Computed values

With r²SCAN, we obtain for Mg4Au3Ge [P4/mmm] a bulk modulus B of 81 GPa.
With r²SCAN+rVV10, we obtain for Hf3Al3C5 [P63/mmc] a bulk modulus B of 216 GPa.
With r²SCAN, we obtain for Sc16RhAl47 [I4/mmm] a bulk modulus B of 95 GPa.
Calculations on HfMo2 [Fd-3m] with r²SCAN yield a bulk modulus B of 205 GPa.
Calculations on SrHf(BO3)2 [R-3] with r²SCAN+rVV10 yield a bulk modulus B of 117 GPa.
Calculations on Ag8CuCd3Sn4Se12S4 [Cm] with r²SCAN+rVV10 yield a bulk modulus B of 56 GPa.
Calculations on Cd8Zn23MnTe32 [P-42m] with r²SCAN+rVV10 yield a bulk modulus B of 49 GPa.
With PBEsol, we obtain for Hf4GaN2 [Cmcm] a bulk modulus B of 194 GPa.
Calculations on Nd2PtSi2 [C2/m] with r²SCAN yield a bulk modulus B of 93 GPa.
With r²SCAN+rVV10, we obtain for BiZr4Te3 [Pmmn] a bulk modulus B of 50 GPa.
With r²SCAN, we obtain for DyFe5B2 [Immm] a bulk modulus B of 171 GPa.
Calculations on CoIn3 [P42/mnm] with r²SCAN+rVV10 yield a bulk modulus B of 88 GPa.